DFT results

AgP4I (P-1, No. 2) was studied in HSE06, where its calculated smallest valence-to-conduction band separation at the same k-point equals 1.05 eV.

TlCrCl3 (Cc) was studied in r²SCAN+U+rVV10, where its atomic volume equals 25 Å³ per atom.

WFePb2O6 (P21/c, No. 14) was studied in r²SCAN+rVV10, where its highest magnetic moment on any atom equals 3.60 μB, its saturation magnetization equals 0.37 T, its spin polarization ratio at the Fermi energy (absolute value) equals 100 % and its energy gain of the FM state over the most stable alternative spin configuration equals 18 meV per magnetic atom.

Within PBE, SnNiEr (P-62m, No. 189) is found to have a B_0 of 97 GPa.

Within HSEsol, CaCd2As2 (P-3m1) is found to have a total magnetic moment per atom of 0.0 μ_B/atom.

Sn3ICl5 (Amm2, No. 38) was studied in HSE06, where its calculated smallest valence-to-conduction band separation at the same k-point equals 3.08 eV and its calculated E_g (with SOC) equals 2.93 eV.

Within r2SCAN, SnPd2La2 (P4/mbm, No. 127) is found to have a total magnetic moment per atom of 0.0 μ_B/atom.

RbLi2F3 (Cmcm) was studied in r2SCAN, where its ρ equals 2.99 g/cm3, its E_compound − E_competing phases equals 71 meV/atom and its energy of cohesion equals 4.09 eV per atom.

Rb2C6I (P-3m1, No. 164) was studied in PET-MAD, harmonic (on a structure that the potential relaxed and DFT didn't), where its minimum optical mode frequency at Γ from a machine-learning force field (MLFF, imaginary modes negative) equals 7 1/cm, its ML-potential frequency of the top Gamma-point phonon excluding the LO shift equals 1121 1/cm, its MLIP-predicted frequency of the softest cell-doubling mode (negative for an unstable mode) equals 6 1/cm, its largest imaginary phonon frequency from a machine-learning potential (given as negative, 0 if none) equals 0 1/cm, its highest phonon frequency from a machine-learned interatomic potential equals 1192 1/cm and its average vibrational frequency calculated with a machine-learned force field equals 512 1/cm.

double perovskite WCdBa2O6 was studied in DD-r²SCANH with spin-orbit coupling, where its calculated energy band gap equals 5.3 eV.

Within r²SCAN+rVV10, H3O5KS (Pna21, No. 33) is found to have a calculated energy band gap of 6.0 eV.

Within DD-RSH-CAM, LiBH4 (Ama2) is found to have a calculated energy band gap of 9.0 eV.

Sr2CrN3 (P-1) was studied in PBE, where its ρ equals 4.71 g/cm3, its E_compound − E_competing phases equals -31 meV/atom and its energy of cohesion equals 4.79 eV per atom.

AlNiTa (F-43m, No. 216) was studied in PBE, where its atomic volume equals 16 Å³ per atom.

Cu2TlBr3 (Cmc21, No. 36) was studied in r²SCAN+rVV10, where its total magnetic moment per atom equals 0.0 μ_B/atom.

AuLi5As2 (Pmma, No. 51) was studied in HSE06, where its calculated energy band gap equals 0.2 eV.